First-principles data

* Mo3Si (space group Pm-3n, No. 223), vacancy-mediated migration of Ti, Mo-site species + V_Mo pair, chemical-potential range cut off by elemental precipitation or spontaneous vacancies, stability against other compounds not imposed: DFT (r2SCAN) (remark: this method missed its lab check; diffusion in real samples may be far faster) activation energy of diffusion with equilibrium vacancies, Mo-rich 5.51 eV, activation energy of diffusion with equilibrium vacancies, Si-rich 5.07 eV
* WC (space group P-6m2, No. 187), vacancy-mediated migration of Cd, W-site species + V_W pair, chemical-potential range cut off by elemental precipitation or spontaneous vacancies, stability against other compounds not imposed: RPBE on r²SCAN geometries (remark: the same calculation in r2SCAN missed its lab check; diffusion in real samples may be far faster) activation energy of diffusion with equilibrium vacancies, W-rich 9.24 eV, activation energy of diffusion with equilibrium vacancies, C-rich 8.84 eV
* IrO2 (space group P42/mnm, No. 136), vacancy-mediated migration of Cr, Ir-site species + V_Ir pair, chemical-potential range cut off by elemental precipitation or spontaneous vacancies, stability against other compounds not imposed: PBEsol on r²SCAN geometries (remark: the same calculation in r2SCAN missed its lab check; diffusion in real samples may be far faster) activation energy of diffusion with equilibrium vacancies, Ir-rich 7.31 eV, activation energy of diffusion with equilibrium vacancies, O-rich 4.66 eV
* Ni3Si (space group Pm-3m, No. 221), vacancy-mediated migration of Sn, initial Sn substitution on the Ni sublattice with an Ni vacancy, most stable pair places Sn on a Si site, chemical-potential bounds set by the pure elements or zero vacancy formation energy, no other compounds considered: DFT (r2SCAN) (remark: this method missed its lab check; an upper bound; diffusion in real samples may be far faster) activation energy of diffusion with equilibrium vacancies, Ni-rich 2.29 eV, activation energy of diffusion with equilibrium vacancies, Si-rich 1.71 eV
* HfN (space group Fm-3m, No. 225), vacancy-mediated migration of In, Hf-site species + V_Hf pair, chemical-potential range cut off by elemental precipitation or spontaneous vacancies, stability against other compounds not imposed: DFT (r2SCAN) (remark: this method missed its lab check; diffusion in real samples may be far faster) activation energy of diffusion with equilibrium vacancies, Hf-rich 5.40 eV, activation energy of diffusion with equilibrium vacancies, N-rich 4.52 eV
* AlMo3 (space group Pm-3n, No. 223), vacancy-mediated migration of Li, Mo-site species + V_Mo pair, chemical-potential range cut off by elemental precipitation or spontaneous vacancies, stability against other compounds not imposed: PBEsol on r²SCAN geometries (remark: the same calculation in r2SCAN missed its lab check; an upper bound; diffusion in real samples may be far faster) activation energy of diffusion with equilibrium vacancies, Mo-rich 5.99 eV, activation energy of diffusion with equilibrium vacancies, Al-rich 5.68 eV
* WSi2 (space group I4/mmm, No. 139), vacancy-mediated migration of Pd, Si-site species + V_Si pair, chemical-potential range cut off by elemental precipitation or spontaneous vacancies, stability against other compounds not imposed: PBEsol on r²SCAN geometries (remark: the same calculation in r2SCAN missed its lab check; may not be converged with the cell's size; diffusion in real samples may be far faster) activation energy of diffusion with equilibrium vacancies, W-rich 2.42 eV, activation energy of diffusion with equilibrium vacancies, Si-rich 3.09 eV
* AlRh (space group Pm-3m, No. 221), vacancy-mediated migration of Zn, Al-site species + V_Al pair, chemical-potential range cut off by elemental precipitation or spontaneous vacancies, stability against other compounds not imposed: RPBE on r²SCAN geometries (remark: the same calculation in r2SCAN missed its lab check; diffusion in real samples may be far faster) activation energy of diffusion with equilibrium vacancies, Rh-rich 1.98 eV, activation energy of diffusion with equilibrium vacancies, Al-rich 3.57 eV